crystal & space group & system & method & remark & result \\
\hline
cubic titanium monocarbide (TiC) & Fm$\bar{3}$m & substitutional Ga on the Ti site (GaTi), Δμ$_{i}$ ≤ 0 and vacancy E$_{f}$ ≥ 0 as the only bounds on the rich limits, no limits from other compounds & RPBE on r2SCAN geometries & not checked against measurements & heat of solution of bulk gallium at the Ti-rich limit 4.18 eV; heat of solution of bulk gallium at the C-rich limit 3.68 eV \\
additional hafnium atom in the amorphous W$_{2}$C matrix & - & geometry-optimized from the largest cavities, site average & PBEsol on r2SCAN geometries & not checked against measurements; a learned potential made the glass; an estimate, as the glass settled further at some sites; the glass settled further at some sites & solution energy referenced to bulk Hf -0.11 eV \\
trigonal tungsten semicarbide (W$_{2}$C) & P$\bar{3}$1m & substitutional Fe on the W site (FeW), Δμ$_{i}$ ≤ 0 and vacancy E$_{f}$ ≥ 0 as the only bounds on the rich limits, no limits from other compounds & optB86b-vdW on r2SCAN geometries & not checked against measurements & heat of solution of bulk iron at the W-rich limit 0.51 eV; heat of solution of bulk iron at the C-rich limit 0.44 eV \\
hexagonal vanadium mononitride (VN) & P$\bar{6}$m2 & substitutional Cr on the vanadium site (Cr$_{V}$) & optB86b-vdW on r2SCAN geometries & not checked against measurements & heat of solution of chromium (references: bulk Cr and bulk V) 1.01 eV \\
cubic trimolybdenum silicide (Mo$_{3}$Si) & Pm$\bar{3}$n & substitutional Zn on the Mo site (ZnMo), Δμ$_{i}$ ≤ 0 and vacancy E$_{f}$ ≥ 0 as the only bounds on the rich limits, no limits from other compounds & PBEsol on r2SCAN geometries & not checked against measurements & heat of solution of bulk zinc at the Mo-rich limit 1.93 eV; heat of solution of bulk zinc at the Si-rich limit 1.44 eV \\
hexagonal niobium disilicide (NbSi$_{2}$) & P6$_{2}$22 & substitutional Ir on the Nb site (IrNb), Δμ$_{i}$ ≤ 0 and vacancy E$_{f}$ ≥ 0 as the only bounds on the rich limits, no limits from other compounds & optB86b-vdW on r2SCAN geometries & not checked against measurements & heat of solution of bulk iridium at the Nb-rich limit 1.22 eV; heat of solution of bulk iridium at the Si-rich limit -0.38 eV \\
Ta interstitial in hydrogenated amorphous silicon carbonitride (a-SiCN:H, 39 at.% H) & - & charge state +1, E$_{F}$ at midgap, averaged over the lowest-energy site of each cell & r2SCAN & not checked against measurements; the glass is a bond-switching model & solution energy referenced to bulk Ta 2.16 eV; E$_{sol}$ vs. isolated Ta atom -5.76 eV \\
hexagonal AlTi$_{2}$N & P6$_{3}$/mmc & Mg at an interstitial site (Mg$_{i}$) & optB86b-vdW on r2SCAN geometries & not checked against measurements; it pushes an atom of Al off its site & solution energy of Mg relative to bulk Mg 3.21 eV \\
orthorhombic dinickel silicide (Ni$_{2}$Si) & Pnma & substitutional Sc on the Si site (ScSi), Δμ$_{i}$ ≤ 0 and vacancy E$_{f}$ ≥ 0 as the only bounds on the rich limits, no limits from other compounds & r2SCAN & not checked against measurements & heat of solution of bulk scandium at the Ni-rich limit -0.93 eV; heat of solution of bulk scandium at the Si-rich limit 0.65 eV \\
added germanium atom in sp²-hybridized amorphous BN & - & charge state +1, E$_{F}$ at midgap, averaged over the lowest-energy site of each cell & HSE06 on r2SCAN geometries & not checked against measurements; the glass is a bond-switching model; the guest binds to a flaw of the glass in some cells; the glass settled further in some cells & E$_{sol}$ vs. isolated Ge atom -3.11 eV \\
cubic TiRu & Pm$\bar{3}$m & substitutional Ag on the Ti site (AgTi), Δμ$_{i}$ ≤ 0 and vacancy E$_{f}$ ≥ 0 as the only bounds on the rich limits, no limits from other compounds & r2SCAN & not checked against measurements; may not be converged with the cell's size & heat of solution of bulk silver at the Ru-rich limit 1.14 eV; heat of solution of bulk silver at the Ti-rich limit 2.84 eV \\
IrSi & Pnma & Pd on Ir's site, rich limits set by the pure elements or spontaneous vacancies, ignoring other compounds & RPBE on r2SCAN geometries & not checked against measurements & heat of solution of bulk palladium at the Ir-rich limit -0.07 eV; heat of solution of bulk palladium at the Si-rich limit -1.40 eV \\
hexagonal molybdenum phosphide (MoP) & P$\bar{6}$m2 & Pt at an interstitial site (Pt$_{i}$) & PBEsol on r2SCAN geometries & not checked against measurements & solution energy of Pt relative to bulk Pt 5.58 eV \\
hexagonal molybdenum monocarbide (MoC) & P$\bar{6}$m2 & substitutional Fe on the Mo site (FeMo), Δμ$_{i}$ ≤ 0 and vacancy E$_{f}$ ≥ 0 as the only bounds on the rich limits, no limits from other compounds & PBEsol on r2SCAN geometries & not checked against measurements & heat of solution of bulk iron at the Mo-rich limit 1.62 eV; heat of solution of bulk iron at the C-rich limit 1.17 eV \\
H-free amorphous silicon oxycarbide (9% C) with one extra Ag atom & - & charge state +1, E$_{F}$ at midgap, averaged over the lowest-energy site of each cell & DD-PBE0 on r2SCAN geometries & not checked against measurements; the glass is a bond-switching model & E$_{sol}$ vs. isolated Ag atom -1.03 eV \\
tetragonal tungsten disilicide (WSi$_{2}$) & I4/mmm & He trapped at a vacancy of W, He coordinated by 10 Si and 4 W, vacancy formation energy included, He referenced to He gas and removed W to elemental W & PBEsol on rescaled r2SCAN geometries & not checked against measurements; vacancy energies converge slowly with the cell's size in this crystal & heat of solution without zero-point correction 4.31 eV; zero-point-corrected dissolution energy (zero-point term from r²SCAN) 4.42 eV \\
LaAlO$_{3}$ (amorphous) & - & one H2O molecule, energetically preferred site in one glass model, centered 2.41 Å from the nearest atom of the unperturbed network, closest approach H–O at 1.53 Å & PBE0-D3(BJ) on r2SCAN+rVV10 geometries & not checked against measurements; a learned potential made the glass; for the intact gas, which may also react with the glass & gas insertion energy E$_{ins}$ (w.r.t. the free gas, negative for binding) -1.12 eV \\
Ti3SiC2 & P63/mmc & K on Ti's site, the lowest of the inequivalent sites & optB86b-vdW on r2SCAN geometries & not checked against measurements & heat of solution of potassium (references: bulk K and bulk Ti) 6.13 eV \\
hexagonal niobium diboride (NbB$_{2}$) & P6/mmm & substitutional Pd on the B site (PdB) & RPBE on r2SCAN geometries & not checked against measurements & heat of solution of palladium (references: bulk Pd and bulk B) 2.32 eV \\
tetragonal Ta$_{4}$N$_{3}$ & I4/mmm & substitutional Sb on the Ta site (SbTa), vacancy-ordered rock-salt structure, lowest-energy inequivalent site & r2SCAN & not checked against measurements; the ideal crystal is unstable in this method & heat of solution of antimony (references: bulk Sb and bulk Ta) 4.62 eV \\
added Nb atom in a-SiN:H (H content 20 at.%) & - & charge state +1, E$_{F}$ at midgap, averaged over the lowest-energy site of each cell & PBEsol on r2SCAN geometries & not checked against measurements; the glass is a bond-switching model & solution energy referenced to bulk Nb 1.39 eV; E$_{sol}$ vs. isolated Nb atom -6.31 eV \\
hydrogenated amorphous Si network (H$_{12}$Si$_{108}$) in which 10% of the atoms are H & - & one Xe atom, energetically preferred site in one glass model, centered 2.34 Å from the nearest atom of the unperturbed network, closest approach Xe–H at 2.60 Å & PBE0-D3(BJ) on r2SCAN+rVV10 geometries & not checked against measurements; a learned potential made the glass & gas insertion energy E$_{ins}$ (w.r.t. the free gas, negative for binding) 0.16 eV \\
cubic nickel disilicide (NiSi$_{2}$) & Fm$\bar{3}$m & substitutional Co on the Si site (CoSi), Δμ$_{i}$ ≤ 0 and vacancy E$_{f}$ ≥ 0 as the only bounds on the rich limits, no limits from other compounds & optB86b-vdW on r2SCAN geometries & not checked against measurements & heat of solution of bulk cobalt at the Ni-rich limit -0.67 eV; heat of solution of bulk cobalt at the Si-rich limit -0.18 eV \\
cubic cobalt disilicide (CoSi$_{2}$) & Fm$\bar{3}$m & substitutional Zn on the Co site (ZnCo), Δμ$_{i}$ ≤ 0 and vacancy E$_{f}$ ≥ 0 as the only bounds on the rich limits, no limits from other compounds & RPBE on r2SCAN geometries & not checked against measurements & heat of solution of bulk zinc at the Co-rich limit 2.17 eV; heat of solution of bulk zinc at the Si-rich limit 0.94 eV \\
GeSe (amorphous) & - & one N2 molecule, energetically preferred site in one glass model, centered 2.22 Å from the nearest atom of the unperturbed network, closest approach N–Ge at 2.95 Å & rev-vdW-DF2 on r2SCAN+rVV10 geometries & not checked against measurements; a learned potential made the glass; bonds of the glass change & gas insertion energy E$_{ins}$ (w.r.t. the free gas, negative for binding) 0.55 eV \\
orthorhombic titanium disilicide (TiSi$_{2}$) & Cmcm & Cl trapped at a vacancy of Si, lowest-energy Si site, Cl coordinated by 4 Ti and 8 Si, vacancy formation energy included, Cl referenced to Cl$_{2}$ gas and Si to the pure element & RPBE on rescaled r2SCAN geometries & not checked against measurements & heat of solution without zero-point correction 2.49 eV; zero-point-corrected dissolution energy (zero-point term from r²SCAN) 2.51 eV \\
Ta2AlC & P63/mmc & Ir on C's site & r2SCAN & not checked against measurements & dissolution energy of Ir with bulk Ir and diamond as reference states 6.98 eV \\
additional aluminum atom in the amorphous Ge$_{2}$As$_{3}$Se$_{5}$ matrix & - & charge state +1, E$_{F}$ at midgap, averaged over the lowest-energy site of each cell & PBEsol on r2SCAN geometries & not checked against measurements; a learned potential made the glass; the guest binds to a flaw of the glass in some cells & solution energy referenced to bulk Al -1.14 eV; E$_{sol}$ vs. isolated Al atom -4.95 eV \\
additional iridium atom in the amorphous Ta$_{2}$O$_{5}$ matrix & - & q = 0, average of the lowest-energy sites of the cells & DD-PBE0 on r2SCAN geometries & not checked against measurements; a learned potential made the glass & E$_{sol}$ vs. isolated Ir atom -2.92 eV \\